Simulation summary

Q: What does G0W0@r²SCAN (with r²SCAN's spin-orbit coupling added) give for Mg2TeS (I-42d)?
A: The calculated lowest direct energy gap at the G0W0 level including spin–orbit interaction is 4.17 eV and the calculated minimum direct gap minus fundamental gap from G0W0 with spin-orbit coupling is 0.00 eV.

Q: What does r²SCAN give for a Sr2ZnF2(1 0 3) slab (I4/mmm, no. 139)?
A: The WF is 2.56 eV.

Task: estimate the r²SCAN result for a CuSeF(1 -1 0) slab (P-1, no. 2).
Answer: WF 5.36 eV

When NaSbSe2 (β, NaCl type, high-temperature modification, Fm-3m) is measured, the density is 4.68 g/cm³ (directly measured, not X-ray density).
Task: estimate the r²SCAN+rVV10 result for NaSbSe2 (P3112, no. 151).
Answer: mass per unit volume 4.94 g/cm^3, decomposition energy ΔE_d (compound minus competing phases) 18 meV atom⁻¹ and atomization energy per atom 3.07 eV/atom

Task: estimate the r²SCAN with independent particles and HSE06's gap, at 589 nm result for Cd2Nb2O7 (Fd-3m) (gap: HSE06, wavelength: 589, thickness: 500).
Answer: refractive index at 589 nm (for photon energies below the direct gap) 2.36 and birefringence Δn at 589 nm for a photon energy below the direct gap 0.000

Q: What does r²SCAN+rVV10 give for a Ba5Pd4Cu4(0 1 0) slab (Immm, no. 71)?
A: The WF is 2.15 eV.

Q: What does GGA-PBEsol give for CsSmHgTe3 (Cmcm)?
A: The PBEsol bandgap without the f bands for the valence state in the Hubbard-I approximation is 0.9 eV.

Q: What does r²SCAN give for Ca3Zn4ON4 (R-3m, no. 166)?
A: The calculated band gap E_g is 1.47 eV.

Task: estimate the r²SCAN+DMFT at 600 K with a fixed double counting result for Mn2Fe2AsS (Cmcm, no. 63) (double counting: fixed, bands: r2scan, kelvin: 600).
Answer: change in resistivity ρ on lowering the assumed scattering rate from Γ to Γ/10 1 %, DMFT power factor in the paramagnetic state at 600 K 0.8 μW/(cm K²) and electronic thermal conductivity κ_e in the paramagnetic state at 600 K from DMFT 5.9 W/mK

Task: estimate the GGA-PBEsol result for AcPdGe3 (I4mm, no. 107).
Answer: heat of formation -0.74 eV/atom

Task: estimate the r²SCAN result for Zn4In3AlP4Te4 (R3m, no. 160).
Answer: mass per unit volume 5.00 g/cm^3, decomposition energy ΔE_d (compound minus competing phases) 31 meV atom⁻¹ and atomization energy per atom 2.94 eV/atom

Q: What does r²SCAN give for Cr4AlSiB4 (P2/m, no. 10)?
A: The mass per unit volume is 5.63 g/cm^3, the decomposition energy ΔE_d (compound minus competing phases) is 19 meV atom⁻¹, the atomization energy per atom is 5.06 eV/atom and the density of states at the Fermi energy is 0.26 per eV per atom.